Simulation summary

[r²SCAN] Cd segregated to a substitutional site at the Σ5 (210)[001] STGB in fcc Al, 32-site bicrystal (narrowest width 4.0 Å, GBs 15 Å apart) with one Cd per 0.18 nm² of GB, stretched normal to the GB plane at 0 K with the lateral cell vectors frozen, strain defined with respect to the clean GB cell's length: distance between the Al-Al neighbours that the load stretches most (at the highest stress) = 3.34 Å, radius of the largest void, to the nearest nucleus (at the highest stress) = 2.6 Å, largest lateral slip between neighbouring atoms (at the highest stress) = 0.1 Å